DFT results

1. MoNi2Si3 (space group Pmc21), neutral Ni antisite on the Si site (9-fold site), 24-atom supercell: DFT (PBEsol) density of states within about 0.4 eV of the Fermi level 0.504 states/eV per atom
2. CrPt3 (space group P63/mmc): DFT (r2SCAN) density of states within about 0.4 eV of the Fermi level 1.240 states/eV per atom, spin polarisation near the Fermi level 46.06 %, shear modulus (Hill average) 70.74 GPa, Young's modulus (Hill average) 192.0 GPa, elastic constant C11 394.3 GPa, elastic constant C12 158.5 GPa